Calculated properties

Formula & Functional & Minimum adsorbate–surface Ti–Si distance [Å] & Minimum Ti(ads)-Ti(surf) bond distance [Å] & Minimum adsorbate–surface C–Si distance [Å] & Minimum adsorbate–surface C–Ti distance [Å] & r$_{max}$(Ti–C), adsorbate-internal bonds [Å] & r$_{max}$(C–H), adsorbate-internal bonds [Å] \\
\hline
adsorbed Ti(CH$_2$)(CH$_3$) on Si-terminated C54-TiSi$_2$(111) & rev-vdW-DF2 & 2.56 & 2.61 & 1.85 & 2.42 & 2.25 & 1.11 \\